Crystal & System & Theory & Remark & Result \\
\hline
M-phase (P21/c) HfO$_{2}$ (001) film with 7 layers of metal ions and vacuum on both sides & before adsorption & r²SCAN on r²SCAN+rVV10 geometries & not checked against measurements & surface energy (mean of both faces) 1.8 J/m²; energy relative to the bulk monoclinic (P21/c) phase 416.3 meV per cation; magnitude of the difference between its faces' vacuum levels 0.02 eV \\
slab model of the orthorhombic Pca21 Hf$_{0.5}$Zr$_{0.5}$O$_{2}$ (100) surface (free-standing, 6 cation layers) & c as the polar axis, Hf layers alternating with Zr layers, each surface carrying 1 adsorbed HF per 26 Å² & r²SCAN+rVV10 & not checked against measurements & surface energy (mean of both faces, relative to the crystal and free HF at 0 K) 0.3 J/m²; energy relative to the bulk monoclinic (P21/c) phase and free HF at 0 K 108.1 meV per cation; energy of the crystal that it was cut from relative to the bulk monoclinic (P21/c) phase 38.7 meV per cation; energy change from the bare film (per HF taken up, negative if favorable) -2.566 eV \\
freestanding ZrO$_{2}$ membrane with (112) faces and 8 cation layers, derived from the tetragonal P42/nmc polymorph & indexed with a = 3.6 Å, b = 3.6 Å, c = 5.2 Å, no adsorbates & PBEsol on r²SCAN+rVV10 geometries & not checked against measurements; it may have no barrier to the lower form; only metastable & surface energy (mean of both faces) 1.6 J/m²; energy relative to the bulk monoclinic (P21/c) phase 537.5 meV per cation; magnitude of the difference between its faces' vacuum levels 0.02 eV \\